Computed values

We ran PBEsol on SrMgO4 in P21/c, no. 14 and found that its direction-averaged hole mass m_h (harmonic mean) is 2.514 m_0, its shear modulus (VRH average) is 48.41 GPa, its polycrystalline Young's modulus (Hill) is 126.0 GPa, its frequency of the highest optical mode at Γ in the computed cell is 914.3 cm^-1, its Poisson's ratio (Voigt–Reuss–Hill average) is 0.301 and its aggregate compressional wave velocity V_P is 6.445 km s⁻¹.

When the (110) face of Sc3Al2N5 in I4/mmm, no. 139 (film thickness 8.7 Å) is calculated with PET-MAD-S 1.6+D3(BJ) (machine-learned potential), the surface energy γ is 1.55 J/m2.

We ran SCAN on the (0001) face of layered hexagonal AlN in P63/mmc, no. 194 (film thickness 10.5 Å) and found that its conduction band minimum below the vacuum level is 1.74 eV. When AlN (wurtzite, P63mc) is measured, the electron affinity is 1.9 eV (298 K).

We ran HSE06@PBE on the (010) face of MgGeAs2 in Pna21, no. 33 (film thickness 4.2 Å) and found that its calculated min. direct gap is 1.952 eV.